Calculated properties

DFT-r2SCAN run on SnS-type SiGeS₂ monolayer, SiS side up and GeS side down, relaxed from a polar start (remark: not checked against measurements; another form is lower than the polar one) finished: lattice parameter (armchair) = 4.773 Å, lattice constant along the zigzag direction = 3.419 Å, out-of-plane distance Δz between the two surface atomic planes = 2.56 Å, ferroelectric displacement of the metal atoms in the armchair direction = 0.823 Å, out-of-plane electrostatic potential difference Δφ, vacuum above minus below = -0.686 V
DFT-PBEsol run on an SnS-type monolayer of Pb2SeTe (Pb and Se above, Pb and Te below), relaxed from a polar start (remark: not checked against measurements) finished: lattice parameter (armchair) = 4.462 Å, lattice constant along the zigzag direction = 4.449 Å, out-of-plane distance Δz between the two surface atomic planes = 3.12 Å, ferroelectric displacement of the metal atoms in the armchair direction = 0.073 Å, in-plane P_2D = 60 pC/m, out-of-plane electrostatic potential difference Δφ, vacuum above minus below = 0.100 V
DFT-PBEsol run on an SnS-type monolayer of PbSe, relaxed from a polar start (remark: not checked against measurements; it has no polar well) finished: lattice parameter (armchair) = 4.326 Å, lattice constant along the zigzag direction = 4.326 Å, out-of-plane distance Δz between the two surface atomic planes = 2.85 Å, ferroelectric displacement of the metal atoms in the armchair direction = 0.000 Å